First-principles data

Task: estimate the HSE06 on r2SCAN geometries result for an O atom (bonded to 3 In and 1 Zn at 1.96 to 2.59 Å) in amorphous oxide of In and Zn in the atomic ratio 1:2 (defect-free, quenched sample 4) (remark: such values missed their lab check; a learned potential made the glass).
Answer: C_Q(¹⁷O) 2.51 MHz